{"formula": "intermetallic CrAl3", "sg": "I4/mmm, tetragonal", "case": "Mo dopant on a Cr site, substituted fraction x = 1/8", "xc": "HSE", "energy of substitution [eV]": -0.53}
{"formula": "barium nickel oxide Ba6Ni5O15", "sg": "R32, rhombohedral", "case": "Ga dopant on a Ni site (site 2 of 3), substituted fraction x = 1/5", "xc": "r2SCAN+rVV10", "total magnetization of the cell [μB]": 1, "largest atomic spin magnetic moment [μB]": 0.479}
{"formula": "intermetallic Ni7In3", "sg": "C2/m, monoclinic", "xc": "PET-OMat-S (machine-learned potential)", "polycrystalline shear modulus in the Voigt-Reuss-Hill approximation [GPa]": 53.42, "VRH Young's modulus [GPa]": 142.8, "isotropic Poisson ratio (VRH)": 0.336, "longitudinal wave velocity of the polycrystalline aggregate [km s⁻¹]": 4.830, "S-wave velocity of the polycrystalline material [km s⁻¹]": 2.400, "θD from the mean sound velocity [K]": 336.5}
{"formula": "BeZn4S3Te2", "sg": "R3m", "case": "(11-20) surface, 3.9 Å film", "xc": "HSE", "calculated smallest valence-to-conduction band gap at the same k-point [eV]": 3.769}